Calculated properties

r²SCAN+D3(BJ) predicts that monoclinic WMoReS<sub>6</sub> (No. 8) has a formation energy per atom of -0.81 eV per atom.
PET-OMAD-S (machine-learned potential) gives CsKS (F-43m) a formation energy per atom of -1.05 eV per atom.
PW91 predicts that orthorhombic W<sub>3</sub>GeSi<sub>5</sub> (No. 42) (remark: doubtful: it includes the strain energy of another functional's geometry) has a formation energy per atom of -0.21 eV per atom.
MACE-MPA-0 (machine-learned potential) gives YSc2In2N5 (I4mm) a formation energy per atom of -0.97 eV per atom.
PBEsol predicts that tetragonal CrZrN<sub>2</sub> (No. 123) has a formation energy per atom of -1.18 eV per atom.
rev-vdW-DF2 predicts that a 2D sheet of monoclinic Sb<sub>4</sub>SSe<sub>3</sub>Te<sub>2</sub> (No. 8) (1-layer slab) has a formation energy per atom of -0.17 eV per atom.
LDA gives orthorhombic TiVSi<sub>4</sub> (No. 22) (remark: doubtful: it includes the strain energy of another functional's geometry) a formation energy per atom of -0.59 eV per atom.
PBE predicts that Ca2HfZrS6 (Pmc21) (remark: doubtful: it includes the strain energy of another functional's geometry) has a formation energy per atom of -1.84 eV per atom.